{"compound": "BaGa2HfO6", "space_group": "I-42m", "method": "PBE", "CBM effective mass [m_e]": 0.41}